{"formula": "PdIrLa3", "sg": "#12", "xc": "r2SCAN", "palladium 4d occupation number per atom": 9.2, "barycentre of the filled part of the Pd 4d band referenced to the Fermi energy [eV]": -3.63}
{"formula": "Ga-1212 (GaCu2YSr2O7)", "xc": "r2SCAN", "gallium 4p occupation number per atom": 0.8, "occupied Ga 4p band centre relative to the VBM [eV]": -3.72, "oxygen 2p occupation number per atom": 5.1, "occupied O 2p band centre relative to the VBM [eV]": -3.08}
{"formula": "GaMnSr2O5", "sg": "#69", "xc": "r2SCAN+U", "oxygen 2p occupation number per atom": 5.2, "occupied O 2p band centre relative to the VBM [eV]": -1.92}
{"formula": "Ti5CSb3", "sg": "#193", "xc": "r2SCAN", "antimony 5p occupation number per atom": 3.7, "barycentre of the filled part of the Sb 5p band referenced to the Fermi energy [eV]": -4.22}